Simulation summary

DFT (PBEsol) gives PbB₂ZrSO₅ (P1) a reciprocal of the direction-averaged inverse hole effective mass of 1.228 mₑ, a Hill-averaged shear modulus G_H of 30.35 GPa, an E_Hill of 78.83 GPa, a maximum zone-centre phonon frequency ω_max of the modelled cell of 1291 1/cm, a mixing energy relative to PbB₂ZrO₆ and PbB₂ZrS₆ in the R3̄ structure of -0.967 meV atom⁻¹ and a Poisson's ratio (Voigt–Reuss–Hill average) of 0.299.

DFT (r2SCAN) gives Al₄Si₃GeP₄ (Cm) a reciprocal of the direction-averaged inverse hole effective mass of 0.286 mₑ, a maximum zone-centre phonon frequency ω_max of the modelled cell of 488.9 1/cm and a mixing energy relative to AlSiP and AlGeP in the R3m structure of 8.560 meV atom⁻¹.

DFT (PBEsol) predicts that BaCaBiTaO6 (R3) (remark: doubtful: two programs disagree under PBEsol) has a reciprocal of the direction-averaged inverse hole effective mass of 0.886 mₑ.

rSCAN predicts that CaLaAgS₃ (calcium lanthanum silver sulfide) (P2₁/m) (remark: doubtful) has a reciprocal of the direction-averaged inverse hole effective mass of 1.102 mₑ.

SG4 predicts that NaLi₂Zr₃Rh₃Sn₃ (Imm2) (remark: doubtful) has a reciprocal of the direction-averaged inverse hole effective mass of 0.962 mₑ.

DFT (PBEsol) gives LaSb₂O₄I (P4/mmm) a reciprocal of the direction-averaged inverse hole effective mass of 0.764 mₑ.

SCAN+rVV10 gives RbAg₂RhF₆ (rubidium silver rhodium fluoride) (R3̄) a reciprocal of the direction-averaged inverse hole effective mass of 6.787 mₑ.

HLE16 predicts that Cs₂KInCl₄ (cesium potassium indium chloride) (P2/m) (remark: doubtful) has a reciprocal of the direction-averaged inverse hole effective mass of 2.548 mₑ.

mTASK predicts that In₂Al₄P₅As (P3m1) has a reciprocal of the direction-averaged inverse hole effective mass of 0.366 mₑ.

SCAN+rVV10 gives InGa2B2P5 (R3m) a reciprocal of the direction-averaged inverse hole effective mass of 0.337 mₑ.

DFT (PBEsol) gives Cd₃ZnS₃Se (Pm) a reciprocal of the direction-averaged inverse hole effective mass of 0.297 mₑ, a Hill-averaged shear modulus G_H of 19.38 GPa, an E_Hill of 52.62 GPa, a Poisson's ratio (Voigt–Reuss–Hill average) of 0.357, a polycrystalline P-wave velocity of 4.182 km/s and an aggregate shear-wave velocity V_S of 1.970 km/s.

TASK predicts that K₅AuO₂Te (P4/mmm) (remark: doubtful) has a reciprocal of the direction-averaged inverse hole effective mass of 2.797 mₑ.

r2SCAN+D3(BJ) gives Li₆Br₂I₃Cl (P1) (remark: doubtful) a reciprocal of the direction-averaged inverse hole effective mass of 1.274 mₑ.

LDA+U gives ZnBi₂ZrO₆ (zinc bismuth zirconium oxide) (R3) (remark: doubtful) a reciprocal of the direction-averaged inverse hole effective mass of 1.997 mₑ.

DFT (PBEsol) gives CaAl2Te2Se2 (Pnc2) a reciprocal of the direction-averaged inverse hole effective mass of 0.569 mₑ, a Hill-averaged shear modulus G_H of 17.70 GPa, an E_Hill of 44.86 GPa, a Poisson's ratio (Voigt–Reuss–Hill average) of 0.267 and a polycrystalline P-wave velocity of 3.558 km/s.

MS1 predicts that CaSc₂O₄ (calcium scandium oxide) (Fd3̄m) has a reciprocal of the direction-averaged inverse hole effective mass of 1.643 mₑ.

DFT (r2SCAN) predicts that MgZnCdBeSe₄ (I4̄) has a reciprocal of the direction-averaged inverse hole effective mass of 0.514 mₑ.

r2SCAN+D3(BJ)-ATM predicts that Na₃TaSe₄ (sodium tantalum selenide) (I4̄2m) (remark: doubtful) has a reciprocal of the direction-averaged inverse hole effective mass of 1.745 mₑ.

DFT (PBEsol) gives NaAgS (sodium silver sulfide) (Cmme) a reciprocal of the direction-averaged inverse hole effective mass of 0.799 mₑ, a Hill-averaged shear modulus G_H of 7.35 GPa, an E_Hill of 20.41 GPa, a Poisson's ratio (Voigt–Reuss–Hill average) of 0.388 and a polycrystalline P-wave velocity of 3.238 km/s.

rMGGAC predicts that Cs₂ZrBr₃Cl₃ (P1) (remark: doubtful) has a reciprocal of the direction-averaged inverse hole effective mass of 2.188 mₑ.

PBEsol+D3(BJ) gives Cs₃H₂F (P3̄m1) a reciprocal of the direction-averaged inverse hole effective mass of 1.476 mₑ.

r2SCAN+SOC predicts that Pb₃S₂I₂ (C2/m) has a reciprocal of the direction-averaged inverse hole effective mass of 0.343 mₑ.

DFT (r2SCAN) predicts that Sc₂Ga₂AlAs₅ (scandium gallium aluminum arsenide) (I4̄m2) has a reciprocal of the direction-averaged inverse hole effective mass of 0.563 mₑ.

DFT (PBEsol) gives Ba₄H₄At₃Br (I4mm) a reciprocal of the direction-averaged inverse hole effective mass of 0.612 mₑ, a Hill-averaged shear modulus G_H of 14.42 GPa, an E_Hill of 36.30 GPa, a C11 of 57.73 GPa and a C12 of 14.75 GPa.